Computed values

| Crystal | Space group | System | Functional | Remark | Calculated electronic band gap [eV] |
|---|---|---|---|---|---|
| Hf-Co-Zn compound HfCo$_6$Zn$_5$ | - | (010)-cut slab, t$_{film}$ ≈ 12 Å, surface ∥ parent {110}_cubic, outermost Zn → In | PBEsol+DMFT | - | 0.00 |
| LaZnAl | C2/m | (001) surface, 10.9 Å film | hybrid DFT (HSE06) | - | 0.00 |
| Ni$_6$Zn$_2$N (nickel zinc nitride) | Fm$\bar{3}$m, no. 225 | (111) surface plane, film 16.6 angstroms in thickness | hybrid DFT (HSE06) | - | 0.00 |
| KTlCu$_2$Cl$_4$ (potassium thallium copper chloride) | I222, no. 23 | (010) surface plane, film 18.4 angstroms in thickness | DFT (PBEsol) | - | 2.56 |
| KMoPO5Cl | P4/nmm | (100) surface, 9.7 Å film | HISS | - | 3.67 |
| Hf$_4$AuS$_8$ (hafnium gold sulfide) | F$\bar{4}$3m, no. 216 | (001) surface plane, film 15.6 angstroms in thickness | DFT (PBEsol) | - | 0.00 |
| Mg-Ni compound MgNi | P6$_3$/mmc, no. 194 | (10$\bar{1}$0) surface plane, film 12.9 angstroms in thickness | hybrid DFT (HSE06) | - | 0.00 |
| Sr-Pd-Ag compound Sr$_2$PdAg | - | (110)-cut slab, approximately 13 Å thick, with Cu on the outermost Ag sites | hybrid DFT (HSE06) | - | 0.00 |
| BaPd$_2$Sb$_2$ (barium palladium antimonide) | - | (100)-cut slab, approximately 7 Å thick, with Cu on the outermost Pd sites | hybrid DFT (HSE06) | - | 0.00 |
| La-Co-Zn compound LaCo$_2$Zn$_5$ | Immm, no. 71 | (010) surface plane, film 7.2 angstroms in thickness | HSE12s | - | 0.00 |
| ZrCoGe (zirconium cobalt germanide) | Pnma, no. 62 | (010) surface plane, film 3.9 angstroms in thickness | hybrid DFT (HSE06) | doubtful | 0.27 |
| Mn-Au compound MnAu$_3$ | P6$_3$/mmc, no. 194 | (0001) surface plane, film 11.7 angstroms in thickness | hybrid DFT (HSE06) | not the ground state | 0.00 |